Computed values

compound; space group; functional; remark; result; experimental value
S3Th2; Pnma; r²SCAN0; -; computed Eg^dir 0.65 eV; -
1T-S2Zr; -; HSE06; of the electrons alone, at long wavelengths; "index of refraction 2.50; refractive index anisotropy (Δn) 0.931"; refractive index = 3.14 (at 589 nm, middle principal value)